Relaxed structures from a DFT study of the gas-phase oxidative addition RhH(CO)3 + CH3CH2I → RhH(C2H5)I(CO)3

They can include metastable forms and fragments. Learned potentials proposed many of the starting structures.

A free molecule (5 C, 6 H, 1 I, 3 O and 1 Rh atoms, singlet), relaxed in ωB97X-D3(BJ):
16
pbc="F F F"
Rh -0.537 0.67 -0.432
C 0.524 -0.471 1.016
H -0.199 -0.736 1.8
H 1.23 0.218 1.503
C 1.238 -1.707 0.483
H 1.76 -2.235 1.3
H 1.989 -1.45 -0.28
H 0.536 -2.419 0.021
C -1.997 -0.521 0.003
O -2.82 -1.239 0.292
C -1.557 1.786 -1.769
O -2.134 2.427 -2.498
C 1.159 1.569 -0.661
O 2.17 2.065 -0.759
H -0.079 -0.363 -1.514
I -1.283 2.405 1.496

The reactants' complex (5 C, 6 H, 1 I, 3 O and 1 Rh atoms, singlet), relaxed in ωB97X-D3(BJ):
16
pbc="F F F"
Rh -0.197 1.338 -1.004
C 0.245 2.431 -2.525
O 0.522 3.149 -3.366
C -1.996 0.776 -1.574
O -3.038 0.458 -1.898
C -0.61 1.704 0.825
O -0.818 1.991 1.911
H 1.223 1.859 -0.528
C -0.059 -1.921 1.497
H -0.502 -2.835 1.073
H -0.791 -1.105 1.399
H 0.121 -2.09 2.572
C 1.247 -1.569 0.812
H 1.975 -2.39 0.841
H 1.708 -0.662 1.22
I 0.969 -1.136 -1.255
